DFT results

r2SCAN run on Co27Mn26Ce [Pm-3m] finished: G-modulus = 114 GPa, Young's modulus E = 287 GPa